An O atom (bonded to 2 In and 1 Zn; 3.15 Å from the defect) at an O vacancy holding one H (charge -1; as H on metal; the missing O was bonded to 2 In and 1 Zn; nearest metals In at 1.9 Å, In at 2.0 Å, In at 2.6 Å, Ga at 3.2 Å and Ga at 3.3 Å) in InGaZnO₄ quenched into the amorphous state at 270 K ps⁻¹ was studied in HSE06 on r2SCAN geometries (remark: such values missed their lab check; a learned potential made the glass; metals trap two of the electrons, and in HSE06 such forms are almost never as stable as charge +1; includes a lasting rearrangement of the glass), where its oxygen-17 quadrupolar coupling C_Q equals 4.28 MHz.
The reaction SiH3* → SiH* + H2(g) (elimination from an adsorbed fragment; the group's H leaves with one of its own H atoms) at two bonded surface atoms (Si-SiH3 and Si-H) on otherwise hydrogen-terminated Si(110) surface (1.25 nm² cell) was studied in r2SCAN+rVV10, where its ZPE correction to the reaction energy, with separated products as the final state equals -0.18 eV.
The reaction O-[C5H13O2Si]* + HfI4 → O-HfI3* + [C5H13O2Si]I at a full inhibitor layer of trimethoxy(propyl)silane (bound by Si(nPr)(OMe)3 + H* → SiC5H13O2* + CH4O; 2.8 per nm²), less one molecule per cell, on amorphous SiO₂ with 4.1 OH/nm² (1.45 nm² cell) was studied in r2SCAN+rVV10 (remark: one patch of a glass that a learned potential made; the slab has a lower form), where its reacting Si-I distance at the transition state equals 2.60 angstrom, its reacting Hf-O distance at the transition state equals 2.50 angstrom, its reacting Si-O distance at the transition state equals 1.96 angstrom and its reacting Hf-I distance at the transition state equals 4.52 angstrom.
Within optB88-vdW//rev-vdW-DF2, the reaction Ru(C2H5)Cp(CO)2* + O* → Ru(cyclo[CCHCHCHCH])(C2H5)(CO)2* + OH* on Ru(0001) precovered with 5.0 O per nm² (1.59 nm² cell) (remark: the same calculation in rev-vdW-DF2 missed its lab check on clean surfaces' barriers) is found to have an activation energy relative to the separately adsorbed reactants of 0.98 eV.
A Co interstitial in monoclinic HfO₂ (net spin 2 μB at charge +1 and 1 μB at charge 0, in a metastable form at charge +1) was studied in HSE06 + one-dimensional multiphonon theory (remark: near or past the s-wave limit, so it only shows fast capture; such values missed their lab check badly, and real capture can be far faster), where its electron trapping cross-section at 300 K, direct multiphonon mechanism, trap charge +1 before capture equals 1.2e-13 cm², its electron trapping cross-section at 150 K, direct multiphonon mechanism, trap charge +1 before capture equals 2.9e-13 cm², its electron trapping cross-section at 450 K, direct multiphonon mechanism, trap charge +1 before capture equals 7e-14 cm², its direct multiphonon electron capture coefficient at 300 K for the defect in charge state +1 equals 1.1e-06 cm³/s and its activation energy of the electron capture cross-section near 300 K, charge state +1 equals -0.03 eV.